Computed values

| Crystal | Symmetry | Case | Method | Remark | Result |
|---|---|---|---|---|---|
| dissociative ionization of gaseous Mo(NH₂)₄ by electron impact to give Mo(NH₂)₃ + NH₂⁺ + 2 e⁻ | - | - | CCSD(T)//ωB97X-D3(BJ) | not checked against measurements | thermochemical threshold energy at 0 K 14.13 eV |
| beta-Si3N4 | P63/m | Mg on Si's site next to interstitial H, charge 0, spin 1/2, about Cs symmetry | DD-PBE0 on HSE06 geometries | - | net spin on all the H atoms 0.00 electrons; net spin on all the Mg atoms 0.00 electrons; net spin on all the N atoms 1.00 electrons; net spin on all the Si atoms 0.01 electrons |
| silicon–oxygen bond rupture in a cluster model of P2O5–SiO2 glass, Si(OH)₃-OPO(OH)₂, on reaction with H₃PO₄ in aqueous media | - | 3 additional explicit H₂O, etchant at 1 mol L⁻¹, alternative pathway (associative) rather than the lowest found | ωB97M-V/C-PCM//B3LYP-D4 | this method missed its lab check | Gibbs energy barrier at 25 °C (largest rise from the reactants or any minimum reached first) 39.8 kJ/mol |
| *HCOO → *CO₂ + *H over Ru(101̄1) | - | - | rev-vdW-DF2 | - | C-H distance in the transition state (breaking bond) 1.48 Å; magnitude of the transition state's imaginary frequency (rigid slab) 653 cm-1; net Bader charge on the adsorbate in the transition state -0.95 e; zero-point correction to the forward barrier -0.18 eV |
| fluorine-doped silicate glass (SiOF) with 7 at% F (Si₃₆F₈O₆₈ supercell) | - | reaction Si-O + H2O → Si-OH + H-O of one molecule with one Si-O bond, at one 1.62 Å bond picked for a low transition state, with the attacked Si bonded to 1 F and 3 O, and the leaving O to 2 Si at an angle of 135° to the bond, at the transition state | r2SCAN+rVV10 | the glass is a bond-switching model | imaginary wavenumber with the rest of the glass held still 829 cm-1; distance from the attacked Si to the leaving O 2.02 Å; distance from the attacked Si to the molecule's O 1.72 Å; distance from the molecule's O to the transferred H 1.16 Å; distance from the leaving O to the transferred H 1.26 Å |
| LaNiSn | Pnma | r2SCAN structure, axes b < c < a | LAK + Boltzmann transport with a constant mean free path | not checked against measurements | transverse orbital magnetoresistance Δρ/ρ (averaged over three axes, with field times mean free path at 100 T nm) 2.1 %; transverse orbital magnetoresistance Δρ/ρ (averaged over three axes, with field times mean free path at 1000 T nm) 54 %; longitudinal orbital magnetoresistance Δρ/ρ (averaged over three axes, with field times mean free path at 100 T nm) 1.3 %; longitudinal orbital magnetoresistance Δρ/ρ (averaged over three axes, with field times mean free path at 1000 T nm) 26 % |
| otherwise H-covered Si(001)-2×1 | - | reaction SiH2CH3* + H* → SiH2* + CH4(g) (elimination from an adsorbed fragment; the group's CH3 leaves with the other site's H) at the two atoms of one dimer (Si-SiH2CH3 and Si-H), 2.36 nm² cell | ωB97M-V//r2SCAN+rVV10 with a CCSD(T) cluster correction | not checked against measurements; the path's product lies well above the lowest | reaction energy (to the separated products) 2.44 eV; reaction energy (to the adsorbed products, before desorption) 2.34 eV; desorption energy of the gaseous product 0.11 eV |
| Si-for-Ni substitution at the Σ5 (210)[001] symmetric tilt grain boundary in NiAl of CsCl type | - | solute coverage of one atom per 0.73 nm² | DFT-r2SCAN | not checked against measurements; the host has moments that may be an artifact | Rice-Wang change in the work of separation per solute atom (negative if embrittling) (solute at its most stable site on either fracture surface) -1.07 eV; change in the work of separation per area (solute at its most stable site on either fracture surface) -0.23 J/m²; free-surface segregation energy from a substitutional site in bulk NiAl (negative if bound) (solute at its most stable site on either fracture surface) -2.44 eV |
| Si–Si bond cleavage by aqueous HF₂⁻ at the (100)-like SiF₂-Si edge site of the H-terminated Si10 cage cluster | - | associative pathway, 3 additional explicit waters, etchant concentration 1 mol/L | r2SCAN-D4/SMD//B3LYP-D4 | this method missed its lab check; the change with temperature is unreliable; rough, as its top isn't a saddle | log10 of the Eyring rate per bond in s⁻¹ (80 °C, 1 mol/L of etchant) 5.4 |
| the gas-phase insertion SiHCl3 + SiH2 → SiH2ClSiHCl2 | - | - | ωB97M-V//ωB97X-D3(BJ) | this method missed its lab check on activation energies | activation enthalpy at 298 K (from separated reactants, singlet path) -17.6 kJ/mol |
| InGaZnO4 | P2/m | Pt on Ga's site, Ga and Zn ordered in rows, charge -1, atom: O with 2 Zn at 1.89 Å and 1 Ga at 1.90 Å, 2.7 Å from the defect | DFT-r2SCAN | - | Bader charge of O (ground state) -1.27 e; change in the Bader charge of O (from the perfect crystal) 0.03 e |
| the gas-phase dissociative electron attachment e⁻ + TiCpMe2 → TiCpMe + CH3⁻ | - | - | B2GP-PLYP-D3(BJ)//ωB97X-D3(BJ) | not checked against measurements | thermochemical threshold energy at 0 K 2.52 eV |
| bare W(110) surface | - | reaction HfCpCl3 → Hf(C5H5)Cl2* + Cl* (HfCpCl3 = trichloro(cyclopentadienyl)hafnium) at a full inhibitor layer of acetic acid (bound by AcOH → C2H3O2* + ½ H2; 7.4 per nm²), 10 Pa gas pressure, 1.48 nm² cell | transition-state theory on optB88-vdW//r2SCAN+rVV10 | not checked against measurements; the inhibitors move aside, over an unknown barrier; the product can fall back, so it assumes a further step that takes 1 s; with estimated vibrations | log10 of the net rate per site in s⁻¹, ignoring competing reactions (150 °C) -28.3; log10 of the net rate per site in s⁻¹, ignoring competing reactions (250 °C) -25.7; log10 of the net rate per site in s⁻¹, ignoring competing reactions (350 °C) -24.0 |
| (101̄0) slab in vacuum with 6 cation layers cleaved from bulk wurtzite AlN (space group P6_3mc) | - | bare slab subjected to a biaxial strain of -2% | r2SCAN+rVV10 | this method missed its lab check | change from the bulk in the spacing between cation layers 1 and 2 (counted from the surface, mean of both faces) -2.3 %; change from the bulk in the spacing between cation layers 2 and 3 (counted from the surface, mean of both faces) -0.4 %; change from the bulk in the spacing between cation layers 3 and 4 (counted from the surface, mean of both faces) -0.1 % |
| third activated complex formed as the OH⁻ ion breaks the Si–N bond of Si(OH)₃-NHSi(OH)₃ (a cluster mimicking silicon nitride) in aqueous solution | - | 3 further explicit waters, etchant at 1 mol/L, associative path; at this point: Si-N breaks | ωB97M-V/SMD//B3LYP-D4 | - | Si-N Wiberg bond order (bond to the leaving group) 0.22; intrinsic atomic orbital charge on the central Si 1.89 e; intrinsic atomic orbital charge on the leaving N -1.00 e |
| rs-MgO (16-f.u. supercell, 2 Mg replaced with Be) | - | (111) thin film with +1% in-plane biaxial strain, single quasirandom configuration, P1 space group | DFT (LDA) | not checked against measurements | strain energy relative to the stress-free cell 3.9 meV per formula unit; mean in-plane stress (positive if tensile) 3.5 GPa |